DFT results

- reaction Cu(P(CH3)3)(Cp)* → Cu(cyclo[CCHCHCHCH])(P(CH3)3)* + H* on Al/Cu-terminated η2-CuAl(001) (axes b < c < a): harmonic transition-state theory on r2SCAN+rVV10//rev-vdW-DF2 (remark: the same calculation in rev-vdW-DF2 missed its lab check on barriers) log10 of the forward rate constant in s⁻¹ (200 °C) 2.7, log10 of the forward rate constant in s⁻¹ (300 °C) 4.5, log10 of the forward rate constant in s⁻¹ (400 °C) 5.9, log10 of the backward rate constant in s⁻¹ (300 °C, per site at unit coverages) 0.0, log10 of the reaction probability per collision from the gas (300 °C) 0.0
- reaction CH4* → CH3* + H* on Si-terminated MnP-type RhSi(011) (axes b < a < c) precovered with 8.8 CH3 per nm², 1.58 nm² cell: harmonic transition-state theory on r2SCAN+rVV10//rev-vdW-DF2 (remark: the same calculation in rev-vdW-DF2 missed its lab check on clean surfaces' barriers; the layer rearranges into a lower form than its reference; the layer has a lower arrangement that the search missed; the barrier may be too high, as the path starts above the reactants' lowest state; counts from the reactant's rearranged layer; the top may be too high, as its layer is in a higher form than the reactant's; the search may have missed a lower arrangement of the layer; the barrier may be too low, as DFT didn't follow the whole path) log10 of the forward rate constant in s⁻¹ (200 °C) -10.7, log10 of the forward rate constant in s⁻¹ (300 °C) -7.2, log10 of the forward rate constant in s⁻¹ (400 °C) -4.8